Calculated properties

[r2SCAN+rVV10] 2H-CuScO2 in P63/mmc: density = 4.63 g/cm³, energy above competing phases = 21 meV/atom, cohesive energy = 6.13 eV/atom